Calculated properties

| Compound | Space group | Functional | dip position in the reflection spectrum [nm] | Reflectance at the local minimum of the reflection spectrum [%] |
|---|---|---|---|---|
| rhombohedral Sc2C | R-3m, #166 | DFT (r2SCAN) | 420 | 26 |
| orthorhombic Zn2AgBa2 | Amm2, #38 | DFT (r2SCAN) | 630 | 57 |
| monoclinic TlLiRbSe2 | C2/m, #12 | r2SCAN+rVV10 | 550 | 15 |
| Ca2PdIn6 | P-3m1 | DFT (r2SCAN) | 450 | 56 |
| trigonal Sn2Ni4Sc3 | P-3m1, #164 | DFT (r2SCAN) | 540 | 42 |
| monoclinic PtCa2Ge3 | Cm, #8 | DFT (r2SCAN) | 660 | 49 |
| ErPt | Pnma | DFT (r2SCAN) | 540 | 42 |
| monoclinic Hf2Te3 | P21/m, #11 | r2SCAN+rVV10 | 720 | 32 |
| ZrTi2Ni2 | P4/mbm | DFT (r2SCAN) | 430 | 52 |
| orthorhombic In4Ni2YCa | Amm2, #38 | DFT (r2SCAN) | 440 | 48 |
| tetragonal MnRh2Ge | P4/mmm, #123 | DFT (r2SCAN) | 570 | 44 |
| orthorhombic InZnMg2 | Pmmm, #47 | DFT (r2SCAN) | 670 | 71 |
| tetragonal InZnCa2 | P4/mmm, #123 | DFT (r2SCAN) | 550 | 51 |
| tetragonal SnAuBa2 | P4/mmm, #123 | DFT (r2SCAN) | 690 | 50 |
| tetragonal Ga6CuLa | P4/mmm, #123 | DFT (r2SCAN) | 630 | 57 |
| tetragonal ordered SrIn1.5Ga2.5 | P-4m2, #115 | DFT (r2SCAN) | 520 | 57 |
| tetragonal SnAlZn2Ba | I4mm, #107 | DFT (r2SCAN) | 720 | 46 |
| tetragonal FeMn4V5 | P4/mmm, #123 | DFT (r2SCAN) | 500 | 47 |
| orthorhombic AlRh3Fe2 | Cmmm, #65 | DFT (r2SCAN) | 480 | 53 |
| tetragonal AgPt3Hf2 | P4mm, #99 | DFT (r2SCAN) | 650 | 32 |
| BiHfSnO6 | P42nm | DFT (r2SCAN) | 420 | 10 |
| orthorhombic GaSrBaSi | Amm2, #38 | DFT (r2SCAN) | 460 | 38 |
| MoTe2 | Pmn21 | r2SCAN+rVV10 | 740 | 38 |
| cubic RhLiH3 | Pm-3m, #221 | DFT (r2SCAN) | 500 | 38 |
| rhombohedral Pd6LaB | R-3m, #166 | DFT (r2SCAN) | 510 | 44 |
| La2Pd6Ge3 | P-62m | DFT (r2SCAN) | 580 | 52 |
| orthorhombic In4AuCa | Pmma, #51 | DFT (r2SCAN) | 620 | 69 |
| tetragonal Pt2MnMg | P4/mmm, #123 | DFT (r2SCAN) | 400 | 44 |
| Sr3In9Ga2 | Immm | DFT (r2SCAN) | 600 | 64 |
| tetragonal Ru3V2 | I4/mmm, #139 | DFT (r2SCAN) | 740 | 63 |
| orthorhombic Zn2AuCu | Pmmn, #59 | DFT (r2SCAN) | 450 | 43 |
| tetragonal CrTlBrCl2 | P4/mmm, #123 | r2SCAN+U+rVV10 | 700 | 2 |